Simulation summary

| Compound | Symmetry | Case | Method | Remark | Result |
|---|---|---|---|---|---|
| Cs3OsO4 | I4/mmm, no. 139 | neutral cesium vacancy (V_Cs) (8-fold site), 32-atom cell | DFT (r2SCAN) | doubtful: the cell's symmetry or starting geometry may have kept it from a lower structure | density of states within about 0.4 eV of the Fermi energy 0.282 states/eV per atom |
| TaCoCuAl | F-43m, no. 216 | (110) surface plane, 4.2 Å film | WC | doubtful: the gap is so narrow that the bands may be crossed or inverted | theoretical band-gap energy 0.07 eV |
| potassium trichloride (KCl3) | P-1, no. 2 | - | DFT (r2SCAN) | - | lattice parameter along the a axis 5.465 Å; unit-cell parameter b 6.135 Å; c 7.875 Å; calculated density 1.878 g/cm3; average nearest-neighbour interatomic distance 2.481 Å; shortest interatomic distance 2.167 Å |
| FeIr2Ni | I-4m2, no. 119 | (100) surface plane, 7.3 Å film | hybrid DFT (HSE06) | - | density of states within about 0.2 eV of the Fermi energy 0.382 states/eV per atom; spin polarization P close to the Fermi level -22.78 %; highest spin moment of any atom 3.510 Bohr magnetons |
| TiSnSi2O8 | Pmmm | - | revTPSS | - | formation energy -2.36 eV/atom |
| B20 PtAl | - | iron on the platinum site (Fe_Pt), 1 in 16 | PET-OMat-S (machine-learned potential) | - | substitution energy E_sub 1.78 eV |
| Ba2CaS3 | Immm, no. 71 | - | TASK | doubtful | effective mass of electrons 0.46 mₑ |
| ZrTaIr2Si2 | P21/m, no. 11 | germanium on the silicon site (Ge_Si) (9-fold site), 1 in 8 | MS0 | - | density of states within about 0.4 eV of the Fermi energy 0.459 states/eV per atom |